DFT results

- a-In$_{0.5}$Hf$_{0.3}$Ga$_{0.2}$O$_{1.65}$: r²SCAN+rVV10 (remark: a learned potential made the glass) isochoric specific heat capacity from harmonic phonons at 100 K 0.151 J g⁻¹ K⁻¹, isochoric specific heat capacity from harmonic phonons at 150 K 0.219 J g⁻¹ K⁻¹, isochoric specific heat capacity from harmonic phonons at 200 K 0.271 J g⁻¹ K⁻¹, isochoric specific heat capacity from harmonic phonons at 250 K 0.310 J g⁻¹ K⁻¹, isochoric specific heat capacity from harmonic phonons at 300 K 0.338 J g⁻¹ K⁻¹, isochoric specific heat capacity from harmonic phonons at 400 K 0.374 J g⁻¹ K⁻¹
- amorphous Co66B22Ta12: r2SCAN meta-GGA (remark: a learned potential made the glass) isochoric specific heat capacity from harmonic phonons at 500 K 0.372 J g⁻¹ K⁻¹, isochoric specific heat capacity from harmonic phonons at 600 K 0.379 J g⁻¹ K⁻¹
- a-Si$_{0.46}$N$_{0.34}$C$_{0.2}$ (2.736 g/cm3): r²SCAN+rVV10 (remark: a learned potential made the glass; the glass is under strong stress) isochoric specific heat capacity from harmonic phonons at 500 K 0.992 J g⁻¹ K⁻¹, isochoric specific heat capacity from harmonic phonons at 600 K 1.06 J g⁻¹ K⁻¹
- amorphous Co$_{63}$Cr$_{20}$Zr$_{17}$ alloy: r2SCAN meta-GGA (remark: a learned potential made the glass) isochoric specific heat capacity from harmonic phonons at 100 K 0.236 J g⁻¹ K⁻¹, isochoric specific heat capacity from harmonic phonons at 150 K 0.307 J g⁻¹ K⁻¹, isochoric specific heat capacity from harmonic phonons at 200 K 0.341 J g⁻¹ K⁻¹, isochoric specific heat capacity from harmonic phonons at 250 K 0.359 J g⁻¹ K⁻¹, isochoric specific heat capacity from harmonic phonons at 300 K 0.369 J g⁻¹ K⁻¹, isochoric specific heat capacity from harmonic phonons at 400 K 0.380 J g⁻¹ K⁻¹
- a-La$_{0.53}$Ti$_{0.47}$O$_{1.735}$: r²SCAN+rVV10 (remark: a learned potential made the glass) isochoric specific heat capacity from harmonic phonons at 100 K 0.192 J g⁻¹ K⁻¹, isochoric specific heat capacity from harmonic phonons at 150 K 0.282 J g⁻¹ K⁻¹, isochoric specific heat capacity from harmonic phonons at 200 K 0.348 J g⁻¹ K⁻¹, isochoric specific heat capacity from harmonic phonons at 250 K 0.396 J g⁻¹ K⁻¹, isochoric specific heat capacity from harmonic phonons at 300 K 0.431 J g⁻¹ K⁻¹, isochoric specific heat capacity from harmonic phonons at 400 K 0.474 J g⁻¹ K⁻¹
- a-SiO$_{x}$N$_{y}$ (O:N = 10:90): r²SCAN+rVV10 (remark: a learned potential made the glass) isochoric specific heat capacity from harmonic phonons at 100 K 0.158 J g⁻¹ K⁻¹, isochoric specific heat capacity from harmonic phonons at 150 K 0.307 J g⁻¹ K⁻¹, isochoric specific heat capacity from harmonic phonons at 200 K 0.450 J g⁻¹ K⁻¹, isochoric specific heat capacity from harmonic phonons at 250 K 0.576 J g⁻¹ K⁻¹, isochoric specific heat capacity from harmonic phonons at 300 K 0.684 J g⁻¹ K⁻¹, isochoric specific heat capacity from harmonic phonons at 400 K 0.847 J g⁻¹ K⁻¹
- a-Al$_{0.32}$Ta$_{0.07}$Te$_{0.61}$O$_{1.875}$: r²SCAN+rVV10 (remark: a learned potential made the glass) isochoric specific heat capacity from harmonic phonons at 500 K 0.489 J g⁻¹ K⁻¹, isochoric specific heat capacity from harmonic phonons at 600 K 0.507 J g⁻¹ K⁻¹
- a-In$_{0.79}$Sn$_{0.13}$Ga$_{0.08}$O$_{1.56}$: r²SCAN+rVV10 (remark: a learned potential made the glass) isochoric specific heat capacity from harmonic phonons at 500 K 0.425 J g⁻¹ K⁻¹, isochoric specific heat capacity from harmonic phonons at 600 K 0.437 J g⁻¹ K⁻¹
- amorphous Mo$_{49}$Zr$_{51}$ alloy: r2SCAN meta-GGA (remark: a learned potential made the glass) isochoric specific heat capacity from harmonic phonons at 100 K 0.186 J g⁻¹ K⁻¹, isochoric specific heat capacity from harmonic phonons at 150 K 0.225 J g⁻¹ K⁻¹, isochoric specific heat capacity from harmonic phonons at 200 K 0.242 J g⁻¹ K⁻¹, isochoric specific heat capacity from harmonic phonons at 250 K 0.250 J g⁻¹ K⁻¹, isochoric specific heat capacity from harmonic phonons at 300 K 0.255 J g⁻¹ K⁻¹, isochoric specific heat capacity from harmonic phonons at 400 K 0.260 J g⁻¹ K⁻¹
- a-Si–C–N–H (43 at.% Si, 9 at.% C, 27 at.% N and 21 at.% H, 2.401 g/cm3): r²SCAN+rVV10 (remark: a learned potential made the glass) isochoric specific heat capacity from harmonic phonons at 500 K 1.07 J g⁻¹ K⁻¹, isochoric specific heat capacity from harmonic phonons at 600 K 1.15 J g⁻¹ K⁻¹
- a-Ge$_{32}$Se$_{29}$Sn$_{11}$Te$_{28}$: r²SCAN+rVV10 (remark: a learned potential made the glass) isochoric specific heat capacity from harmonic phonons at 100 K 0.200 J g⁻¹ K⁻¹, isochoric specific heat capacity from harmonic phonons at 150 K 0.229 J g⁻¹ K⁻¹, isochoric specific heat capacity from harmonic phonons at 200 K 0.242 J g⁻¹ K⁻¹, isochoric specific heat capacity from harmonic phonons at 250 K 0.249 J g⁻¹ K⁻¹, isochoric specific heat capacity from harmonic phonons at 300 K 0.253 J g⁻¹ K⁻¹, isochoric specific heat capacity from harmonic phonons at 400 K 0.257 J g⁻¹ K⁻¹
- a-C–H (95 at.% C and 5 at.% H, 3.389 g/cm3): r²SCAN+rVV10 (remark: a learned potential made the glass; the glass is under strong stress) isochoric specific heat capacity from harmonic phonons at 100 K 0.0351 J g⁻¹ K⁻¹, isochoric specific heat capacity from harmonic phonons at 150 K 0.119 J g⁻¹ K⁻¹, isochoric specific heat capacity from harmonic phonons at 200 K 0.250 J g⁻¹ K⁻¹, isochoric specific heat capacity from harmonic phonons at 250 K 0.409 J g⁻¹ K⁻¹, isochoric specific heat capacity from harmonic phonons at 300 K 0.579 J g⁻¹ K⁻¹, isochoric specific heat capacity from harmonic phonons at 400 K 0.905 J g⁻¹ K⁻¹
- amorphous Al$_{18}$Cu$_{28}$Zr$_{54}$ alloy: r2SCAN meta-GGA (remark: a learned potential made the glass) isochoric specific heat capacity from harmonic phonons at 100 K 0.225 J g⁻¹ K⁻¹, isochoric specific heat capacity from harmonic phonons at 150 K 0.279 J g⁻¹ K⁻¹, isochoric specific heat capacity from harmonic phonons at 200 K 0.305 J g⁻¹ K⁻¹, isochoric specific heat capacity from harmonic phonons at 250 K 0.319 J g⁻¹ K⁻¹, isochoric specific heat capacity from harmonic phonons at 300 K 0.327 J g⁻¹ K⁻¹, isochoric specific heat capacity from harmonic phonons at 400 K 0.335 J g⁻¹ K⁻¹
- amorphous Co$_{87}$Nb$_{13}$ alloy: r2SCAN meta-GGA (remark: a learned potential made the glass; some cells are partly ordered) isochoric specific heat capacity from harmonic phonons at 100 K 0.223 J g⁻¹ K⁻¹, isochoric specific heat capacity from harmonic phonons at 150 K 0.297 J g⁻¹ K⁻¹, isochoric specific heat capacity from harmonic phonons at 200 K 0.333 J g⁻¹ K⁻¹, isochoric specific heat capacity from harmonic phonons at 250 K 0.353 J g⁻¹ K⁻¹, isochoric specific heat capacity from harmonic phonons at 300 K 0.365 J g⁻¹ K⁻¹, isochoric specific heat capacity from harmonic phonons at 400 K 0.377 J g⁻¹ K⁻¹
- a-SiCaO$_{x}$N$_{y}$ (Si:Ca = 66:34, O:N = 48:52): r²SCAN+rVV10 (remark: a learned potential made the glass) isochoric specific heat capacity from harmonic phonons at 100 K 0.243 J g⁻¹ K⁻¹, isochoric specific heat capacity from harmonic phonons at 150 K 0.393 J g⁻¹ K⁻¹, isochoric specific heat capacity from harmonic phonons at 200 K 0.518 J g⁻¹ K⁻¹, isochoric specific heat capacity from harmonic phonons at 250 K 0.621 J g⁻¹ K⁻¹, isochoric specific heat capacity from harmonic phonons at 300 K 0.706 J g⁻¹ K⁻¹, isochoric specific heat capacity from harmonic phonons at 400 K 0.828 J g⁻¹ K⁻¹
- a-Bi$_{0.56}$Ta$_{0.44}$O$_{1.94}$: r²SCAN+rVV10 (remark: a learned potential made the glass) isochoric specific heat capacity from harmonic phonons at 100 K 0.129 J g⁻¹ K⁻¹, isochoric specific heat capacity from harmonic phonons at 150 K 0.176 J g⁻¹ K⁻¹, isochoric specific heat capacity from harmonic phonons at 200 K 0.211 J g⁻¹ K⁻¹, isochoric specific heat capacity from harmonic phonons at 250 K 0.237 J g⁻¹ K⁻¹, isochoric specific heat capacity from harmonic phonons at 300 K 0.255 J g⁻¹ K⁻¹, isochoric specific heat capacity from harmonic phonons at 400 K 0.279 J g⁻¹ K⁻¹
- amorphous Co$_{0.75}$B$_{0.25}$ alloy: r2SCAN meta-GGA (remark: a learned potential made the glass) isochoric specific heat capacity from harmonic phonons at 500 K 0.497 J g⁻¹ K⁻¹, isochoric specific heat capacity from harmonic phonons at 600 K 0.507 J g⁻¹ K⁻¹
- a-As$_{50}$Sb$_{14}$Se$_{36}$: r²SCAN+rVV10 (remark: a learned potential made the glass) isochoric specific heat capacity from harmonic phonons at 100 K 0.213 J g⁻¹ K⁻¹, isochoric specific heat capacity from harmonic phonons at 150 K 0.253 J g⁻¹ K⁻¹, isochoric specific heat capacity from harmonic phonons at 200 K 0.271 J g⁻¹ K⁻¹, isochoric specific heat capacity from harmonic phonons at 250 K 0.281 J g⁻¹ K⁻¹, isochoric specific heat capacity from harmonic phonons at 300 K 0.287 J g⁻¹ K⁻¹, isochoric specific heat capacity from harmonic phonons at 400 K 0.293 J g⁻¹ K⁻¹
- a-Hf$_{0.75}$Si$_{0.25}$O$_{2}$: r²SCAN+rVV10 (remark: a learned potential made the glass) isochoric specific heat capacity from harmonic phonons at 500 K 0.374 J g⁻¹ K⁻¹, isochoric specific heat capacity from harmonic phonons at 600 K 0.390 J g⁻¹ K⁻¹
- a-Ta$_{0.6}$La$_{0.23}$Al$_{0.17}$O$_{2.1}$: r²SCAN+rVV10 (remark: a learned potential made the glass) isochoric specific heat capacity from harmonic phonons at 500 K 0.381 J g⁻¹ K⁻¹, isochoric specific heat capacity from harmonic phonons at 600 K 0.395 J g⁻¹ K⁻¹
- amorphous Zn56In44 oxide: r²SCAN+rVV10 (remark: a learned potential made the glass) isochoric specific heat capacity from harmonic phonons at 500 K 0.477 J g⁻¹ K⁻¹, isochoric specific heat capacity from harmonic phonons at 600 K 0.489 J g⁻¹ K⁻¹
- a-Ge$_{44}$Se$_{12}$Si$_{21}$Te$_{23}$: r²SCAN+rVV10 (remark: a learned potential made the glass) isochoric specific heat capacity from harmonic phonons at 100 K 0.203 J g⁻¹ K⁻¹, isochoric specific heat capacity from harmonic phonons at 150 K 0.250 J g⁻¹ K⁻¹, isochoric specific heat capacity from harmonic phonons at 200 K 0.276 J g⁻¹ K⁻¹, isochoric specific heat capacity from harmonic phonons at 250 K 0.291 J g⁻¹ K⁻¹, isochoric specific heat capacity from harmonic phonons at 300 K 0.300 J g⁻¹ K⁻¹, isochoric specific heat capacity from harmonic phonons at 400 K 0.311 J g⁻¹ K⁻¹
- a-Sn$_{0.48}$Ge$_{0.2}$In$_{0.16}$Zn$_{0.16}$O$_{1.76}$: r²SCAN+rVV10 (remark: a learned potential made the glass) isochoric specific heat capacity from harmonic phonons at 500 K 0.476 J g⁻¹ K⁻¹, isochoric specific heat capacity from harmonic phonons at 600 K 0.492 J g⁻¹ K⁻¹
- amorphous Hf54Y24Al11Ti11 oxide: r²SCAN+rVV10 (remark: a learned potential made the glass) isochoric specific heat capacity from harmonic phonons at 100 K 0.138 J g⁻¹ K⁻¹, isochoric specific heat capacity from harmonic phonons at 150 K 0.211 J g⁻¹ K⁻¹, isochoric specific heat capacity from harmonic phonons at 200 K 0.268 J g⁻¹ K⁻¹, isochoric specific heat capacity from harmonic phonons at 250 K 0.311 J g⁻¹ K⁻¹, isochoric specific heat capacity from harmonic phonons at 300 K 0.342 J g⁻¹ K⁻¹, isochoric specific heat capacity from harmonic phonons at 400 K 0.382 J g⁻¹ K⁻¹